Computed values

Ga-doped layered hexagonal Al0.75Sc0.25N (50% of cation sites, layers held flat), fully relaxed, single Ga24Sc12Al12N48 SQS by r2SCAN+rVV10 => mean Ga charge state from Bader partitioning, positive for electron loss 1.69 e, mean Al charge state from Bader partitioning, positive for electron loss 2.51 e, mean Sc charge state from Bader partitioning, positive for electron loss 1.89 e, mean N charge state from Bader partitioning, positive for electron loss -1.95 e
wurtzite GaN with Zn on 6.25% of the cation sites and W on 2.08% of the cation sites, stress-free, one quasi-random Ga44Zn3WN48 cell by r2SCAN+rVV10 => mean Ga charge state from Bader partitioning, positive for electron loss 1.67 e, mean Zn charge state from Bader partitioning, positive for electron loss 1.12 e, mean W charge state from Bader partitioning, positive for electron loss 2.49 e, mean N charge state from Bader partitioning, positive for electron loss -1.65 e
In-substituted wurtzite Ga0.75Sc0.25N (12.5% cation-site substitution), fully relaxed, single Ga30Sc12In6N48 SQS by r2SCAN+rVV10 => mean Ga charge state from Bader partitioning, positive for electron loss 1.65 e, mean In charge state from Bader partitioning, positive for electron loss 1.55 e, mean Sc charge state from Bader partitioning, positive for electron loss 1.90 e, mean N charge state from Bader partitioning, positive for electron loss -1.70 e
Si-doped wurtzite GaN with Si on 18.8% of cation sites and charge-compensating vacancies on 6.25% of cation sites, fully relaxed, single Ga36Si9N48 SQS by r2SCAN+rVV10 => mean Ga charge state from Bader partitioning, positive for electron loss 1.68 e, mean Si charge state from Bader partitioning, positive for electron loss 3.15 e, mean N charge state from Bader partitioning, positive for electron loss -1.85 e
antipolar orthorhombic ZrO2 (Pbca) with 6.25% of the cations replaced by Ga and 3.12% of the anions by F, fully relaxed, single Zr30Ga2O62F2 SQS by r2SCAN+rVV10 => mean Ga charge state from Bader partitioning, positive for electron loss 2.01 e, mean Zr charge state from Bader partitioning, positive for electron loss 2.69 e, mean O charge state from Bader partitioning, positive for electron loss -1.34 e, mean F charge state from Bader partitioning, positive for electron loss -0.80 e
Mg and Ge co-doped wurtzite GaN (8.33% and 8.33% of cation sites, respectively), fully relaxed, single Ga40Mg4Ge4N48 SQS by r2SCAN+rVV10 => mean Ga charge state from Bader partitioning, positive for electron loss 1.66 e, mean Mg charge state from Bader partitioning, positive for electron loss 1.70 e, mean Ge charge state from Bader partitioning, positive for electron loss 2.06 e, mean N charge state from Bader partitioning, positive for electron loss -1.70 e
Gd-doped layered hexagonal GaN (8.33% of cation sites, layers held flat), +2% biaxial strain relative to the wurtzite phase's (0001) plane, one Ga44Gd4N48 SQS cell by r2SCAN+rVV10 => mean Ga charge state from Bader partitioning, positive for electron loss 1.69 e, mean Gd charge state from Bader partitioning, positive for electron loss 1.90 e, mean N charge state from Bader partitioning, positive for electron loss -1.70 e
Sc-substituted wurtzite GaN (8.33% cation-site substitution), (0001) film, in-plane biaxial strain +2%, a single quasi-random Ga44Sc4N48 configuration by r2SCAN+rVV10 => mean Ga charge state from Bader partitioning, positive for electron loss 1.65 e, mean Sc charge state from Bader partitioning, positive for electron loss 1.91 e, mean N charge state from Bader partitioning, positive for electron loss -1.68 e
In-substituted wurtzite GaN (41.7% cation-site substitution), fully relaxed, single Ga28In20N48 SQS by r2SCAN+rVV10 => mean Ga charge state from Bader partitioning, positive for electron loss 1.65 e, mean In charge state from Bader partitioning, positive for electron loss 1.56 e, mean N charge state from Bader partitioning, positive for electron loss -1.62 e
Hf0.5Zr0.5O2 in the tetragonal P42/nmc structure with Ga replacing 6.25% of the cations, charge-balanced by vacancies on 1.56% of the O sites, in-plane cell vectors of the polar phase's (001) plane scaled by -3% biaxial strain, own orientation of lowest energy, one special quasi-random Hf15Zr15Ga2O63 cell by r2SCAN+rVV10 => mean Ga charge state from Bader partitioning, positive for electron loss 2.00 e, mean Hf charge state from Bader partitioning, positive for electron loss 2.72 e, mean Zr charge state from Bader partitioning, positive for electron loss 2.69 e, mean O charge state from Bader partitioning, positive for electron loss -1.35 e
monoclinic (P21/c) Hf0.5Zr0.5O2 with Ga on 18.8% of the cation sites and compensating vacancies on 4.69% of the O sites, stress-free, one quasi-random Hf13Zr13Ga6O61 cell by r2SCAN+rVV10 => mean Ga charge state from Bader partitioning, positive for electron loss 2.00 e, mean Hf charge state from Bader partitioning, positive for electron loss 2.71 e, mean Zr charge state from Bader partitioning, positive for electron loss 2.68 e, mean O charge state from Bader partitioning, positive for electron loss -1.34 e
magnesium and niobium co-doped zinc blende GaN, 4.17 at.% Mg and 2.08 at.% Nb on the cation sublattice, fully relaxed, single Ga45Mg2NbN48 SQS by r2SCAN+rVV10 => mean Ga charge state from Bader partitioning, positive for electron loss 1.65 e, mean Nb charge state from Bader partitioning, positive for electron loss 2.37 e, mean Mg charge state from Bader partitioning, positive for electron loss 1.69 e, mean N charge state from Bader partitioning, positive for electron loss -1.67 e